{"formula": "α-cristobalite SiO2(101) with a single-silanol surface concentration of 4.9 × 10¹⁴ cm⁻²", "case": "reaction O-H* + Pd(acac)2 → O-Pd(acac)* + Hacac (first ligand exchange), 1.63 nm² cell", "xc": "r²SCAN+rVV10", "energy of the slab's highest occupied state with respect to vacuum prior to reaction [eV]": -8.31, "lowest unoccupied orbital energy of the unreacted slab on the vacuum scale [eV]": -1.60, "Δμz per cell at the TS relative to the surface before reaction (z along the outward normal) [e Å]": 0.52, "Hirshfeld charge on the reacting H atom in the transition state [e]": 0.10}